DFT results

| crystal | space group | system | theory | remark | result |
|---|---|---|---|---|---|
| MgSnP<sub>2</sub> | P3m1 | - | DFT-PBE | - | ΔE<sub>f</sub> -0.26 eV/atom |
| BaNi<sub>2</sub>As<sub>2</sub> | C2/m | -1.2% biaxial strain in the (001) plane | DFT-PBEsol | - | cell parameter a 11.95 angstrom; lattice constant b 4.063 angstrom; cell length c 4.177 angstrom; mass density 7.009 g/cm^3; avg. NN distance r<sub>NN</sub> 2.525 angstrom; minimum first-shell distance around Ba 3.347 angstrom |
| Cd4CoSe5 | R3m | at 2 GPa | DFT-PBEsol | - | electronic density of states near the Fermi level (within about 0.2 eV) 0.387 states/eV per atom; spin polarization P close to the Fermi level -44.02 %; largest on-site spin moment 1.910 μB |
| RbMnH<sub>3</sub> | Pm-3m | - | DFT (r2SCAN) | - | ΔE<sub>f</sub> -0.14 eV/atom |
| PbCdS2 | R3m | - | DFT-PBE | - | ΔE<sub>f</sub> -0.47 eV/atom |
| tetragonal RuSnSr2O6 | I4/m, #87 | - | MACE-MPA-0 (machine-learned potential) | - | volume per atom 13.2 A^3/atom |
| YBiIn<sub>2</sub>O<sub>6</sub> | P-3m1 | - | HSEsol | - | calculated E<sub>g</sub> (direct) 3.445 eV |
| monoclinic Pt3TeSSe4 | Cm, #8 | - | vdW-DF-cx | - | electronic density of states near the Fermi level (within about 0.2 eV) 0.262 states/eV per atom |
| ordered In<sub>0.625</sub>Ga<sub>0.375</sub>N | P-4 | - | DFT-PBE | - | cell parameter a 4.872 angstrom; cell length c 9.659 angstrom; mass density 6.484 g/cm^3; avg. NN distance r<sub>NN</sub> 2.045 angstrom; minimum first-shell distance around In 2.164 angstrom; distance from In to its farthest first-shell neighbor 2.188 angstrom |
| Mg<sub>3</sub>CdCu<sub>4</sub>O<sub>8</sub> | Pm | - | MACE-MPA-0 (machine-learned potential) | - | bulk modulus K 105 GPa |
| Sr<sub>2</sub>HfTiO<sub>6</sub> | I4/m | - | PBE+U | - | volume per atom 13.2 A^3/atom |
| As2Br2ClI3 | - | sheet | PET-MAD-S 1.6 (machine-learned potential) | - | ΔE<sub>f</sub> -0.48 eV/atom |
| InPO4 | P3121 | - | MS2 | doubtful | orientationally averaged effective hole mass (harmonic average) 3.486 mₑ |
| Ba<sub>2</sub>AuSbSe<sub>4</sub> | Pmmm | - | LAK | doubtful: it includes the strain energy of another functional's geometry | ΔE<sub>f</sub> -1.04 eV/atom |
| Ga<sub>3</sub>ScO<sub>6</sub> | R-3 | R-3 order with 29% unlike pairs | DFT-PBE | - | energy relative to the R3 ordering -3.266 meV per atom |
| Ca<sub>4</sub>SbNbS<sub>8</sub> | C2/m | - | PET-OMat-S (machine-learned potential) | without LO-TO splitting | highest Γ-point phonon frequency 362 cm^-1 |